With HSE06 (on a learned potential's structures, which DFT didn't relax again where its forces were small, with any size correction from that potential's own relaxations, and in HSE06's lattice), we obtain for orthorhombic NaTaO3 (Pnma) (ion: O, by: vacancy, directions: 1) (remark: here with no correction for the supercell's size) a HSE06 migration energy for vacancy-mediated O diffusion along the most favorable pathway of 0.50 eV. With HSE06 (on a learned potential's structures, which DFT didn't relax again where its forces were small, with any size correction from that potential's own relaxations, and in HSE06's lattice), we obtain for orthorhombic TlFeO3 (Pnma) a HSE06 migration energy for vacancy-mediated O diffusion along the most favorable pathway of 0.44 eV.